Sr3CaTi4O12 (strontium calcium titanium oxide) (space group C2) by r2SCAN => ρ_calc 4.85 g/cm^3, formation energy with respect to competing phases 10 meV atom⁻¹, cohesive energy 6.46 eV/atom